Q: What does r2SCAN molecular dynamics give for the recoil ejection of Mg from the surface of clean MgO(100) after replacing O with 2 F at 2.8 nm⁻² (kick along the outward normal to the Mg atom, which has 4 Mg-F bonds to the surface and is outermost, 1.41 nm² cell at 0 K, one trajectory after a recoil of 16.22 eV)?
A: The attractive force drawing Mg back to the surface after 4.79 fs is 2.87 eV/Å, the attractive force drawing Mg back to the surface after 9.8 fs is 5.71 eV/Å, the attractive force drawing Mg back to the surface after 14.41 fs is 6.66 eV/Å, the attractive force drawing Mg back to the surface after 20.87 fs is 5.08 eV/Å, the attractive force drawing Mg back to the surface after 28.7 fs is 2.85 eV/Å and the attractive force drawing Mg back to the surface after 36.25 fs is 2.14 eV/Å.